the fcc Cu Σ9 (221)[1-10] symmetrical tilt grain boundary containing C (1.3 solute atoms per nm²) was studied in r2SCAN (remark: this method missed its lab check), where its most negative segregation energy among the sites, from the most stable site in bulk Cu (negative = attractive) equals -0.70 eV.